{"compound": "YBiO₄", "space_group": "P4/nbm, No. 125", "method": "HSE06+D3", "net spin moment [μ_B/atom]": 0.00}
{"compound": "ThAgPO", "space_group": "C2/m, No. 12", "method": "r2SCAN", "net spin moment [μ_B/atom]": 0.00}